DFT results

MgFeIr2 [Fm-3m], (110) surface, 6.4 Å film by HSE06 → calculated band gap 0.00 eV
BaSn₂Te₃ [C2/m, no. 12] by BLYP → calculated band gap 0.94 eV
Ca₅Pt₂ (001) [C2/c, no. 15], 7.5 Å film by HSE06 → calculated band gap 0.00 eV
SrNiAl₂ (110) [Cmcm, no. 63], 7.7 Å film by HSE06 → calculated band gap 0.00 eV
Cd4HgS5 [Imm2] by WC → calculated band gap 0.78 eV
SrCa₂Te₃ (001) [Immm, no. 71], 20.4 Å film by PBEsol → calculated band gap 1.15 eV
KCrTe2 [R-3m] by B3LYP → calculated band gap 1.16 eV
Ta₄CoAl [P4/mcc, no. 124] by r²SCAN → calculated band gap 0.00 eV